crystal, space group, case, functional, remark, top zone-centre optical mode [1/cm]
CdSiNSb, P3m1, uniaxial strain ∥ [11̄00]: -0.75%, MACE-MPA-0 (machine-learned potential), without LO-TO splitting, 784
Pb₂GeSn, R3m, -, PET-MAD-S 1.6 (machine-learned potential), without LO-TO splitting, 182
monoclinic aluminium niobate, -, -3% biaxial strain parallel to (001), SevenNet-l3i5 (machine-learned potential), without LO-TO splitting, 925
TiSiN₂O, Cc, uniaxial strain ∥ [001]: -0.5%, SevenNet-0 (machine-learned potential), without LO-TO splitting, 900
ZnCd₃Te₄, P4̄3m, uniaxial strain ∥ [110]: -2.4%, DFT-LDA, without LO-TO splitting, 179
SnGeSi₂O₈, Immm, under 9 GPa, GGA-PBEsol, without LO-TO splitting, 923
W₂Se₃S, -, 2D slab, r²SCAN, without LO-TO splitting, 395
ScInC₃N₆, R3c, -, GGA-PBEsol, without LO-TO splitting, 2230
MgCdZn3Te5, R3m, -, PET-OMat-S (machine-learned potential), without LO-TO splitting, 268
PtCoOSe, R3m, -, vdW-DF-C09, without LO-TO splitting, 618
Cd3Hg3S5Se, P3m1, -, PET-OMAD-S (machine-learned potential), without LO-TO splitting, 289
L12 Ag3Au, Pm-3m, -, GGA-PBE, without LO-TO splitting, 154